r²SCAN predicts that As replacing In (As_In) in bixbyite In2O3 in Ia-3 (charge +2, on the In site with 6 O at 2.18 Å, atom: In with 6 O at 2.10 to 2.35 Å, 3.3 Å from the defect) has a ground-state q_Bader(In) of 1.92 e and an In Bader charge variation ΔQ with respect to the perfect lattice of -0.01 e.
r²SCAN predicts that an O–Mg defect pair (O_i–Mg_Zn) in monoclinic InGaZnO4 in P2/m (Ga and Zn ordered in rows, charge +2, atom: In with 6 O at 2.06 to 2.37 Å, 2.3 Å from the defect) has a ground-state q_Bader(In) of 1.94 e and an In Bader charge variation ΔQ with respect to the perfect lattice of 0.00 e.
r²SCAN predicts that a P self-interstitial (P_i) in zinc-blende InP (q = +1) has a net Bader charge of one indium atom located 1.2 Å from the centre of the defect of 0.75 e, a net Bader charge of one phosphorus atom located 1.3 Å from the centre of the defect of -0.28 e, a q_Bader(P) averaged over 2 atoms 2.6 Å from the defect center of -0.61 e, a net Bader charge of one phosphorus atom located 2.9 Å from the centre of the defect of -0.79 e, a net Bader charge of one phosphorus atom located 3.2 Å from the centre of the defect of -0.79 e and a net Bader charge of one indium atom located 3.8 Å from the centre of the defect of 0.86 e.